According to WC, NbWAl6 [C2/m] has an average DOS within approximately ±0.2 eV of the Fermi level of 0.429 states/eV per atom.
At the GGA-PBEsol level, BaMnOsO6 [P-31c] shows a ρ of 6.246 g/cc, an average nearest-neighbor distance of 1.973 Å, a lattice parameter a of 5.137 Å and a c-axis length of 11.13 Å.
According to r2SCAN meta-GGA, Nb6FeBi2 [P-62m] has a lattice parameter a of 7.524 Å, a c-axis length of 3.473 Å, a ρ of 10.05 g/cc and an average nearest-neighbor distance of 2.705 Å.
According to PET-OMat-S (machine-learned potential), YLuSi2 [Amm2] has a bulk elastic modulus of 90 GPa.